When the point defect Sb_Pb (9-fold site) in Th5Pb4 (P6_3/mcm, hexagonal) (1 of 16 replaced) is calculated with PBEsol, the substitution energy E_sub is -1.19 eV.

We ran r²SCAN+rVV10 on the point defect Ge_Bi in ZnBi2O4 (C2/m, monoclinic) (1 of 8 replaced) (remark: doubtful: it includes the strain energy of another functional's geometry) and found that its substitution energy E_sub is 0.48 eV.

We ran HSE03+SOC on the (10-11) hcp Sn surface (P6_3/mmc, hexagonal) (slab thickness = 10.2 Å) and found that its computed bandgap is 0.00 eV. In experiments on bulk Sn (α), the band gap is 0.0 eV (300 K, direct).

When Fe8NiGa3 (P1) (close pair) is calculated with HSE06 (remark: doubtful: it includes the strain energy of another functional's geometry), the E(pair) − E(isolated defects) is -0.668 eV.

We ran BEEF-vdW on the (110) FeCoNi3 surface (Cmcm, orthorhombic) (slab thickness = 13.8 Å) (remark: doubtful: it includes the strain energy of another functional's geometry) and found that its surface energy per unit area is 2.56 J m-2.

We ran MACE-MPA-0 (machine-learned potential) on the point defect Sc_Ba in BaTiO3 (P2_1/m, monoclinic) (1 of 6 replaced) and found that its substitution energy E_sub is -0.82 eV.

When Na6TeSeH2 (Fm-3m, cubic) is calculated with r²SCANh, the V/N is 19.5 Å^3/atom.

We ran PBEsol on the (10-10) surface of Mg6La2Ge3 (P-62m) (7.1 Å film) and found that its WF is 3.74 eV.